{"compound": "bare Pt(111)", "system": "reaction C2H5O* → C2H4O + H* at a full inhibitor layer of ethanol (bound by EtOH → C2H5O* + ½ H2; 4.2 per nm²), 1.67 nm² cell", "method": "r2SCAN+rVV10", "remark": "other bonds change too", "net Bader charge of the reacting Pt atom at the TS [e]": -0.07, "net Bader charge of the reacting H atom at the TS [e]": 0.11}